Computed values

We ran rev-vdW-DF2 on the reaction Al(N(CH3)2)(Me-amd)* → Al(N(CH3)2)* + Me-amd* on Al-terminated θ-CuAl2(001) (Me-amd: N,N'-dimethylacetamidinate) (remark: this method missed its lab check) and found that its barrier height from the adsorbed reactant to the transition state is 0.67 eV. We ran optB88-vdW//rev-vdW-DF2 on SiHI3(ads) → SiHI2(ads) + I(ads) on CoSi(100) with mixed Co/Si termination (remark: the same calculation in rev-vdW-DF2 missed its lab check; an adsorbate has partly split; the barrier may be too low, as DFT didn't follow the whole path; it probably has a faster way to split) and found that its barrier height from the adsorbed reactant to the transition state is 0.25 eV. We ran RPBE//rev-vdW-DF2 on the reaction RhCp(CO)2* → Rh(CO)2* + (Cp)* on Rh(111) precovered with 5.1 O per nm² (1.57 nm² cell) (remark: a lower path may have been missed; DFT didn't follow the whole path) and found that its barrier height from the adsorbed reactant to the transition state is 1.62 eV and its E_TS − E(gas-phase reactant) is 0.86 eV. We ran RPBE//rev-vdW-DF2 on decomposition of adsorbed CH2C to adsorbed CH2 and adsorbed atomic carbon on Al/Ni-terminated NiAl(110) and found that its barrier height from the adsorbed reactant to the transition state is 1.77 eV. We ran r²SCAN+rVV10//rev-vdW-DF2 on the reaction SiCl* → Cl* + Si* on Si-terminated MnP-type RhSi(011) (axes b < a < c) (remark: the same calculation in rev-vdW-DF2 missed its lab check) and found that its barrier height from the adsorbed reactant to the transition state is 0.46 eV. We ran optB88-vdW//rev-vdW-DF2 on the decomposition of surface-bound CCHCHCCHC to surface-bound CCHCHC and CHC on silicon-terminated C54-TiSi2(111) (remark: the same calculation in rev-vdW-DF2 missed its lab check; the surface itself rearranges) and found that its barrier height from the adsorbed reactant to the transition state is 1.80 eV. When the reaction CH3Br* → CH3* + Br* on Si-terminated TiSi(210) (axes b < c < a) is calculated with rev-vdW-DF2 (remark: this method missed its lab check), the barrier height from the adsorbed reactant to the transition state is 0.75 eV and the E_TS − E(gas-phase reactant) is -0.05 eV. When the reaction Mo(cyclo[CCHCHCHCH])(Cp)* → Mo(Cp)* + cyclo[CCHCHCHCH]* on Mo(110) is calculated with rev-vdW-DF2 (remark: this method missed its lab check), the barrier height from the adsorbed reactant to the transition state is 0.95 eV. We ran optB88-vdW//rev-vdW-DF2 on CH3CH2CHC(ads) → CH3CHCHC(ads) + H(ads) on Al3Sc(111) with mixed Al/Sc termination (remark: the same calculation in rev-vdW-DF2 missed its lab check) and found that its barrier height from the adsorbed reactant to the transition state is 0.65 eV. When CH2NH2(ads) → CH2NH(ads) + H(ads) on NiSi(111) with mixed Ni/Si termination is calculated with optB88-vdW//rev-vdW-DF2 (remark: the same calculation in rev-vdW-DF2 missed its lab check), the barrier height from the adsorbed reactant to the transition state is 0.69 eV. When CHOH(a) → COH(a) + H(a) on the Pt(111) facet is calculated with optB88-vdW//rev-vdW-DF2 (remark: the same calculation in rev-vdW-DF2 missed its lab check), the barrier height from the adsorbed reactant to the transition state is 0.60 eV. When SiH3OC(CH3)(CHC(CH3)(O))_ad → acac_ad + SiH3_ad on CoSi2(111) (Si termination) (acac: acetylacetonate) is calculated with r²SCAN+rVV10//rev-vdW-DF2 (remark: the same calculation in rev-vdW-DF2 missed its lab check; a lower, chelated state may have been missed), the barrier height from the adsorbed reactant to the transition state is 0.86 eV. When the decomposition of adsorbed SiH2N(C(CH3)(NCH3))(CH3) to adsorbed N,N'-dimethylacetamidinate and adsorbed SiH2 over Ni(111) (Me-amd: N,N'-dimethylacetamidinate) is calculated with r²SCAN+rVV10//rev-vdW-DF2 (remark: the same calculation in rev-vdW-DF2 missed its lab check), the barrier height from the adsorbed reactant to the transition state is 0.35 eV. When IrF2(ads) → IrF(ads) + F(ads) on IrAl(110) with mixed Al/Ir termination is calculated with optB88-vdW//rev-vdW-DF2 (remark: the same calculation in rev-vdW-DF2 missed its lab check; the surface itself rearranges), the barrier height from the adsorbed reactant to the transition state is 0.43 eV. When the reaction cyclo[C(CH2CH3)CH2CH2CH2CH2]* → cyclo[C(CH2CH3)CH2CH2CH2CH]* + H* on Co(0001) is calculated with optB88-vdW//rev-vdW-DF2 (remark: the same calculation in rev-vdW-DF2 missed its lab check), the barrier height from the adsorbed reactant to the transition state is 0.35 eV. When BHN(C(CH3)(NCH3))(CH3)* + H* formation from BH2N(C(CH3)(NCH3))(CH3)* on a (111)-oriented Cu surface is calculated with r²SCAN+rVV10//rev-vdW-DF2 (remark: the same calculation in rev-vdW-DF2 missed its lab check), the barrier height from the adsorbed reactant to the transition state is 0.71 eV and the E_TS − E(gas-phase reactant) is -1.02 eV. When the dissociation of adsorbed HCOOH into adsorbed COOH and H on Ru(0001) with 1.3 preadsorbed ethylbenzene molecules per nm² (1.59 nm² cell, PhEt: ethylbenzene) is calculated with rev-vdW-DF2 (remark: this method missed its lab check on clean surfaces' barriers), the barrier height from the adsorbed reactant to the transition state is 0.23 eV and the reverse activation energy relative to the separately adsorbed products is 1.32 eV. When OH* → H* + O* on Si-terminated NbSi2(10-12) is calculated with RPBE//rev-vdW-DF2, the barrier height from the adsorbed reactant to the transition state is 0.97 eV. We ran rev-vdW-DF2 on CHNH(a) → HCN(a) + H(a) on the Si-terminated (112) face of the tetragonal polymorph of MoSi2 (remark: this method missed its lab check) and found that its barrier height from the adsorbed reactant to the transition state is 1.03 eV. We ran optB88-vdW//rev-vdW-DF2 on CH3CH2CH2C(a) → CH2CH2CH2C(a) + H(a) on the Ir(111) facet (remark: the same calculation in rev-vdW-DF2 missed its lab check) and found that its barrier height from the adsorbed reactant to the transition state is 0.77 eV. When the reaction CNH* → CN* + H* on Hf/N-terminated HfN(100) is calculated with optB88-vdW//rev-vdW-DF2 (remark: the same calculation in rev-vdW-DF2 missed its lab check; the program warned about an electronic state), the barrier height from the adsorbed reactant to the transition state is 0.84 eV. We ran optB88-vdW//rev-vdW-DF2 on surface decomposition of SiF2I* to SiF2* + I* on the Si termination of TaSi2(10-12) (remark: the same calculation in rev-vdW-DF2 missed its lab check) and found that its barrier height from the adsorbed reactant to the transition state is 0.15 eV. When the CHNH2* → CHNH* + H* step on the Si-terminated PtSi(011) slab (axes b < a < c) is calculated with r²SCAN+rVV10//rev-vdW-DF2 (remark: the same calculation in rev-vdW-DF2 missed its lab check), the barrier height from the adsorbed reactant to the transition state is 0.87 eV. When AlHI(ads) → AlI(ads) + H(ads) on CoAl(110) with mixed Al/Co termination is calculated with RPBE//rev-vdW-DF2, the barrier height from the adsorbed reactant to the transition state is 0.02 eV. When the reaction Al(C2H5)I2* → AlI2* + C2H5* on Al-terminated Al3Ta(110) is calculated with optB88-vdW//rev-vdW-DF2 (remark: the same calculation in rev-vdW-DF2 missed its lab check), the barrier height from the adsorbed reactant to the transition state is 0.77 eV and the E_TS − E(gas-phase reactant) is -1.47 eV. We ran optB88-vdW//rev-vdW-DF2 on Ti(N(CH3)2)4* dissociation to Ti(N(CH3)2)3* + N(CH3)2* on the Al termination of Al3Ti(110) (remark: the same calculation in rev-vdW-DF2 missed its lab check; the barrier may be too low, as DFT didn't follow the whole path) and found that its barrier height from the adsorbed reactant to the transition state is 0.45 eV and its E_TS − E(gas-phase reactant) is -1.21 eV. When the reaction SiIOH* → OH* + SiI* on Si-terminated Mo3Si(110) is calculated with optB88-vdW//rev-vdW-DF2 (remark: the same calculation in rev-vdW-DF2 missed its lab check), the barrier height from the adsorbed reactant to the transition state is 0.58 eV.